{"compound": "otherwise H-terminated Si(001)-2×1", "system": "band of the antisymmetric deformation of SiH3 bonded to Si (4 modes per cell) at the reacting site after the step Si2H6(g) → SiH3* + SiH3* (at the two atoms of one dimer (bare Si and bare Si)), supercell cross-section 2.4 nm²", "method": "PBEsol", "remark": "not checked against measurements; the product may have lower forms", "integrated IR absorption intensity per cell, polarised along the surface normal [km/mol]": 2.9}